Simulation summary

| compound | space group | system | method | remark | result |
|---|---|---|---|---|---|
| InGeSb | P2$_{1}$3 | on the lattice of AuGeSb | DFT-r2SCAN | - | minimum optical phonon frequency ω$_{min}$ at the Γ point (imaginary modes negative) -33.50 cm-1 |
| CuIn2AsSe2 | I-4m2 | -1.5% biaxial strain in the (001) plane | PBEsol+SOC | - | minimum optical phonon frequency ω$_{min}$ at the Γ point (imaginary modes negative) 41.07 cm-1 |
| TaNb$_{2}$Mo$_{3}$ | P4/mmm | - | DFT-PBEsol | - | minimum optical phonon frequency ω$_{min}$ at the Γ point (imaginary modes negative) 77.02 cm-1; basal-plane resistivity due to electron-phonon scattering at room temperature 4.253 uOhm cm; ρ$_{ph}$(300 K) along c 5.120 uOhm cm; electron-phonon coupling strength λ 0.271; electron mean free path λ (300 K) 15.67 nm |
| Pd$_{3}$In | Pm$\bar{3}$m | +1.6% uniaxial strain along [110] | SevenNet-0 (machine-learned potential) | - | minimum optical phonon frequency ω$_{min}$ at the Γ point (imaginary modes negative) 95.42 cm-1 |
| spinel nickel orthogermanate | - | at 16 GPa | HSE12s | - | minimum optical phonon frequency ω$_{min}$ at the Γ point (imaginary modes negative) 181.7 cm-1 |
| RbClF$_{6}$ | R$\bar{3}$m | - | PET-MAD-S 1.6 (machine-learned potential) | - | minimum optical phonon frequency ω$_{min}$ at the Γ point (imaginary modes negative) -48.98 cm-1 |
| Zr4PdAu | Cmmm | - | SevenNet-l3i5 (machine-learned potential) | - | minimum optical phonon frequency ω$_{min}$ at the Γ point (imaginary modes negative) 58.63 cm-1 |
| CdBe$_{3}$SeTe$_{3}$ | Amm2 | - | PET-OMat-S+D3(BJ) (machine-learned potential) | - | minimum optical phonon frequency ω$_{min}$ at the Γ point (imaginary modes negative) 43.43 cm-1 |
| ordered In$_{0.5}$Ga$_{0.125}$Al$_{0.375}$As | P$\bar{4}$m2 | - | PET-OMat-S (machine-learned potential) | - | minimum optical phonon frequency ω$_{min}$ at the Γ point (imaginary modes negative) 35.51 cm-1; mean phonon thermal conductivity κ$_{ph}$ at a temperature of 300 K 15.44 W/(m·K); in-plane (⊥ c) lattice thermal conductivity at room temperature 17.69 W/(m·K); lattice thermal conductivity in the c direction at room temperature 10.94 W/(m·K); orientation-averaged phonon thermal conductivity at room temperature for isotopically pure material 15.47 W/(m·K) |
| indium(II) oxide (InO) | I4/mmm | - | SG4 | - | minimum optical phonon frequency ω$_{min}$ at the Γ point (imaginary modes negative) 129.8 cm-1 |
| CoAu$_{5}$ | Cmmm | - | PET-OMat-S (machine-learned potential) | not the ground state; doubtful: it relaxed to a cell whose proportions differ from the given one's by over 8% | minimum optical phonon frequency ω$_{min}$ at the Γ point (imaginary modes negative) 59.81 cm-1 |
| Ga$_{2}$AlNP$_{2}$ | I$\bar{4}$m2 | - | DFT-PBEsol | - | minimum optical phonon frequency ω$_{min}$ at the Γ point (imaginary modes negative) 107.1 cm-1 |
| In$_{5}$BAs$_{2}$Sb$_{4}$ | P3m1 | - | DFT-PBEsol | - | minimum optical phonon frequency ω$_{min}$ at the Γ point (imaginary modes negative) 18.57 cm-1 |
| YPd$_{2}$AlGa$_{2}$ | P$\bar{3}$m1 | - | PET-OMat-S (machine-learned potential) | - | minimum optical phonon frequency ω$_{min}$ at the Γ point (imaginary modes negative) 81.03 cm-1 |
| CaNa$_{2}$SiSTe$_{3}$ | Cm | on the lattice of CaAg2SiSTe3 | DFT-PBEsol | - | minimum optical phonon frequency ω$_{min}$ at the Γ point (imaginary modes negative) 38.65 cm-1; one-third of the trace of the high-frequency dielectric tensor 6.833; direction-averaged n(0) 2.614 |
| In$_{4}$AlNSb$_{4}$ | R3m | - | DFT-r2SCAN | - | minimum optical phonon frequency ω$_{min}$ at the Γ point (imaginary modes negative) -226.8 cm-1 |